Calculated properties

According to DFT-HSE06, a V_{P}⁰ center (next to 7 Mg) in CaMg5P4 [P-3m1] (supercell of 40 atoms) (remark: doubtful) has a calculated widest gap near the Fermi level of 0.986 eV, a net spin moment of the cell of 0.500 μB and a largest spin moment on one atom of 0.017 μB.